| crystal | symmetry | method | R(450 nm) [%] | R(550 nm) [%] | R(633 nm) [%] | R(650 nm) [%] |
|---|---|---|---|---|---|---|
| GdAg2Si2 | I4/mmm | r2SCAN | 45 | 49 | 48 | 47 |
| Y<sub>3</sub>Au<sub>4</sub>Al<sub>7</sub> | C2/m | r2SCAN | 51 | 57 | 59 | 59 |
| Mo<sub>3</sub>Rh<sub>2</sub>Ir<sub>3</sub> | Immm | r2SCAN | 67 | 70 | 69 | 69 |
| RbCuCoSe<sub>3</sub> | P2<sub>1</sub>/m | r2SCAN | 36 | 39 | 36 | 36 |
| NiZrSnSe<sub>3</sub> | Cmcm | r2SCAN+rVV10 | 40 | 44 | 49 | 50 |
| ZrNiRhAl | F-43m | r2SCAN | 45 | 40 | 42 | 43 |
| ZnGa<sub>5</sub>O<sub>8</sub> | F-43m | r2SCAN | 4 | 1 | 11 | 16 |
| Cu<sub>3</sub>AgAl<sub>2</sub> | C2/c | r2SCAN | 62 | 64 | 64 | 64 |
| Y<sub>4</sub>Si<sub>7</sub> | Pmm2 | r2SCAN | 53 | 53 | 57 | 57 |
| TiV<sub>5</sub>Sn<sub>2</sub> | P-4m2 | r2SCAN | 51 | 55 | 54 | 54 |
| Pd<sub>8</sub>Zn | I4/mmm | r2SCAN | 63 | 68 | 71 | 71 |
| ScZr<sub>2</sub>Ru<sub>4</sub>Ga | R-3m | r2SCAN | 49 | 48 | 42 | 42 |
| Ti<sub>2</sub>Pt<sub>2</sub>Cu | P4/mbm | r2SCAN | 47 | 56 | 55 | 56 |
| Mg<sub>4</sub>Rh<sub>2</sub>PdAu | R-3m | r2SCAN | 48 | 58 | 62 | 62 |
| CaPtSn<sub>2</sub> | P2<sub>1</sub>/m | r2SCAN | 46 | 49 | 43 | 43 |
| BaHfAu<sub>2</sub>Ga<sub>2</sub> | P-6m2 | r2SCAN | 46 | 44 | 48 | 50 |
| WAlGe | Fdd2 | r2SCAN | 46 | 46 | 49 | 49 |
| ScPt<sub>6</sub>Cu | P4/mmm | r2SCAN | 64 | 62 | 55 | 56 |
| ZrIr | Cmcm | r2SCAN | 51 | 56 | 54 | 55 |
| ordered SrNi<sub>2</sub>Sn<sub>1.5</sub>Ge<sub>0.5</sub> | P-4m2 | r2SCAN | 40 | 49 | 59 | 61 |
| ScGe<sub>3</sub> | Pm-3m | r2SCAN | 72 | 73 | 77 | 76 |
| BaAu<sub>4</sub> | C2/m | r2SCAN | 49 | 50 | 49 | 48 |
| Ni2Ga | C2/m | r2SCAN | 48 | 59 | 63 | 64 |
| Mg8RuAg2 | C2/m | r2SCAN | 68 | 67 | 68 | 68 |